Computed values

| Formula | Symmetry | Case | Method | Result |
|---|---|---|---|---|
| orthorhombic Pd2Cu2Zn3Sn | Fmmm | wavelength: 800, thickness: 10 | PBEsol | minimum plasma energy over polarizations 7.08 eV; power reflection coefficient at 800 nm 84 %; plasmonic quality factor −ε1/ε2 at 800 nm 2.28; lightness index L* 81; CIE a* -1; b* 14 |
| hexagonal Nb3AlB5 | P-62m | wavelength: 633, thickness: 10 | r²SCAN | minimum plasma energy over polarizations 5.03 eV; power reflection coefficient at 633 nm 71 %; plasmonic quality factor −ε1/ε2 at 633 nm 0.87; lightness index L* 84; CIE a* -1; b* 15 |
| tetragonal Ba2Zr2O5 | P4/mmm | - | r²SCAN | minimum plasma energy over polarizations 1.51 eV; α_sol (flat surface) 77 %; plasmonic quality factor −ε1/ε2 at 633 nm 0.00; power reflection coefficient at 633 nm 25 %; light transmittance τv of a layer of thickness 10 nm under daylight illumination 83 %; ΔR between polarizations at 633 nm 40 points |
| CsNb9Se18 | P-3m1 | wavelength: 555, thickness: 200 | r²SCAN | minimum plasma energy over polarizations 0.12 eV; ratio of the two largest principal plasma energies (smaller/larger) 1; power reflection coefficient at 555 nm 30 %; plasmonic quality factor −ε1/ε2 at 555 nm 0.00; lightness index L* 61; CIE a* 2 |
| monoclinic Sr2AcCu3O6 | C2/m | - | r2SCAN+rVV10 | minimum plasma energy over polarizations 0.25 eV; α_sol (flat surface) 60 %; plasmonic quality factor −ε1/ε2 at 633 nm 0.00; power reflection coefficient at 633 nm 16 %; light transmittance τv of a layer of thickness 10 nm under daylight illumination 88 %; ΔR between polarizations at 633 nm 3 points |
| cubic MgRhSb | F-43m | - | r²SCAN | minimum plasma energy over polarizations 6.67 eV; α_sol (flat surface) 33 %; light transmittance τv of a layer of thickness 200 nm under daylight illumination 0.0 % |
| trigonal Sc2SCl2 | P-3m1 | wavelength: 633, thickness: 10 | PBEsol | minimum plasma energy over polarizations 0.22 eV; spectral width of the transparent region above the lowest plasmon frequency 1.06 eV; power reflection coefficient at 633 nm 45 %; plasmonic quality factor −ε1/ε2 at 633 nm 0.00; lightness index L* 72; CIE a* 2 |
| Ca2HgN | P-3m1 | - | r2SCAN+rVV10 | minimum plasma energy over polarizations 2.38 eV; α_sol (flat surface) 51 %; plasmonic quality factor −ε1/ε2 at 1550 nm 3.52; power reflection coefficient at 1550 nm 64 %; light transmittance τv of a layer of thickness 10 nm under daylight illumination 57 %; ΔR between polarizations at 1550 nm 85 points |
| orthorhombic CsRbAu | Cmcm | wavelength: 555, thickness: 200 | PBEsol | minimum plasma energy over polarizations 1.91 eV; ratio of the two largest principal plasma energies (smaller/larger) 0.77; spectral width of the transparent region above the lowest plasmon frequency 0.00 eV; power reflection coefficient at 555 nm 22 %; plasmonic quality factor −ε1/ε2 at 555 nm 0.00; lightness index L* 54 |
| SrCaTl | Pnma | wavelength: 300, thickness: 10 | PBEsol | minimum plasma energy over polarizations 1.27 eV; ratio of the two largest principal plasma energies (smaller/larger) 0.82; power reflection coefficient at 300 nm 40 %; plasmonic quality factor −ε1/ε2 at 300 nm 0.43; lightness index L* 82; CIE a* -4 |
| tetragonal LiTiO2 | I41/amd | - | r²SCAN | minimum plasma energy over polarizations 1.75 eV; α_sol (flat surface) 44 %; light transmittance τv of a layer of thickness 200 nm under daylight illumination 1 % |
| tetragonal Lu5Hg2N5 | I4/mmm | - | r2SCAN+rVV10 | minimum plasma energy over polarizations 0.39 eV; α_sol (flat surface) 60 %; plasmonic quality factor −ε1/ε2 at 633 nm 0.00; power reflection coefficient at 633 nm 34 %; ΔR between polarizations at 633 nm 18 points |